First-principles data

HfTiC2 [R-3m], dilute solid solution of silicon / r2SCAN / enthalpy of solution of Si 2.14 eV / E_sol(Si) at the solubility limit 2.76 eV / Si-induced volume change per dopant atom 11.2 Å3